| Compound | Space group | System | Method | Remark | Result |
|---|---|---|---|---|---|
| 4H-SiC(0001), with one OH on each top Si atom | - | ordered monolayer of the silanetriol C12H28O3Si (O-H* + R-Si(OH)3 → O-Si(OH)2R* + H2O, R = dodecyl), 3.49 molecules per square nanometre, with 2 in the computational cell | rev-vdW-DF2 | not checked against measurements; on the hexagonally stacked one of this polytype's two terraces; the silanes aren't cross-linked | energy change per molecule on reaction of the gas with the uncoated surface (negative if energy is released) -1.31 eV; areal reaction energy ΔE/A (uncoated surface and gas as reference, ΔE < 0 favorable) -4.6 eV/nm² |
| gas-phase reaction GaCl2(NHtBu) → GaCl2 + NHtBu | - | - | PBE0-D3(BJ) | - | R(Ga-N_LG) in the reactant, LG = leaving group 1.784 Å; total Wiberg-Mayer bond index to the leaving ligand 1.03; relaxed force constant of the cleaved bond, before cleavage 399 N/m; net Bader charge on the leaving group in the reactant -0.46 e; electronic dissociation energy to unrelaxed fragments 351 kJ/mol |
| Co–O bond cleavage in adsorbed CoO on Co(0001), leaving Co* and O* | - | - | rev-vdW-DF2 | this method puts whole depositions too far uphill | reaction energy at infinite separation of the adsorbed species -0.27 eV |
| isolated neutral Sc–Zr diatomic system | - | lowest electronic state found, head-on collision, vs. center-of-mass energy | scalar-relativistic ωB97M-V | not checked against measurements | minimum internuclear distance at a collision energy of 1000 eV 0.569 Å; minimum internuclear distance at a collision energy of 3000 eV 0.3901 Å |
| layered hexagonal (held flat) Al0.75Sc0.25N with Y on 8.33% of the cation sites | - | clamped to the wurtzite phase's (0001) plane at -2% biaxial strain, one quasi-random Al32Sc12Y4N48 cell | LDA | the same calculation in HSE06 missed its lab check | calculated energy gap (counting any defect levels) 1.39 eV |
| alpha-GaN | - | niobium on the gallium site, μi = μi(pure element) for every species | r2SCAN with HSE06 band edges | not checked against measurements | E_form (EF at midgap) -0.41 eV; defect charge state q (EF at midgap) 2 e |
| gaseous TaCl4(OEt) | - | name: tetrachloro(ethoxo)tantalum | ωB97X-D3(BJ) | - | Ta Hirshfeld charge 0.67 e; lowest net atomic charge on Cl from Hirshfeld population analysis -0.20 e; maximum Cl partial atomic charge (Hirshfeld) -0.14 e; ethoxide ligand charge (Hirshfeld) -0.01 e |
| P21/c Hf0.5Zr0.5O2 with 6.25% of the cations replaced by Si | - | epitaxially strained to the (001) plane of the polar phase at +3% biaxial strain, in its own lowest-energy orientation, single Hf15Zr15Si2O64 SQS | GGA-PBEsol | not checked against measurements | calculated energy gap (counting any defect levels) 3.73 eV |
| aqueous-phase scission of the zirconium–oxygen bond in Zr(OH)2F-OZr(OH)3 (a molecular model for ZrO2) by the OH⁻ ion | - | hydrolysis in 1 M etchant with 3 extra explicit solvent waters | r2SCAN-D4/SMD//B3LYP-D4 | this method missed its lab check; the metal has fewer neighbors than in many solids, so may react far more easily than its film; the metal may hold too few waters; ωB97M-V's barriers on metals are below measured ones; forms with a further bridge, which can be much lower, were left out | ΔG‡(25 °C, largest rise from reactants or any earlier minimum) 46.7 kJ/mol; log10 of the pseudo-first-order Eyring rate constant per bond in s⁻¹ at 25 °C and 1 mol/L etchant 4.6 |
| HCl* → Cl* + H* on N-precovered Rh(111) (6.0 N/nm²) | - | surface cell area 1.01 nm² | r2SCAN+rVV10//rev-vdW-DF2 | the same calculation in rev-vdW-DF2 missed its lab check on clean surfaces' barriers; the layer rearranges into a lower form than its reference; the layer has a lower arrangement that the search missed; the slab's lower magnetic state isn't used | Ea,rev (from separately adsorbed products) 0.83 eV |
| clean silver (111) surface | - | ordered monolayer of the phosphonic acid C18H39O3P (R-PO(OH)2 → RPO3H* + ½ H2, R = octadecyl), 4.63 molecules per square nanometre, with 1 in the computational cell | rev-vdW-DF2 | this kind of calculation missed its lab check; such tilts were far too large | chain tilt angle from the surface normal 38 ° |
| TaP | I41md | suspended (001)-oriented film, 1.71 nm in thickness,, asymmetric slab of 12 atomic layers, Ta-terminated top surface, T = 300 K, transport along the lower-conductivity in-plane <100> direction | PBEsol + non-self-consistent spin-orbit coupling on rescaled r2SCAN geometries | not checked against measurements; functionals differ widely on its moments | Sharvin conductance per unit width with EF shifted by -0.2 eV 9.25 G₀/nm; Sharvin conductance per unit width with EF shifted by -0.1 eV 8.64 G₀/nm; Sharvin conductance per unit width with EF shifted by +0.1 eV 6.92 G₀/nm; Sharvin conductance per unit width with EF shifted by +0.2 eV 5.42 G₀/nm |